First-principles data

vdW-DF-cx run on Li2Sr (Fd-3m, No. 227) finished: lowest optical phonon at the zone centre (negative if imaginary) = 101.2 cm⁻¹
DFT (LDA) run on Co2Au2In3Al3 (Pm), -2.4% biaxial strain in the (001) plane finished: energy relative to the unstrained cell = 11.09 meV/atom, mean in-plane stress, positive in tension = -4.256 GPa